Computed values

Crystal, Space group, Theory, Conduction-band spin-splitting coefficient α [eV Å]
Sr2TiGeO6, Fm-3m, r2SCAN+SOC, 0.00
BaSr3O4, Pm-3m, r2SCAN+SOC, 0.00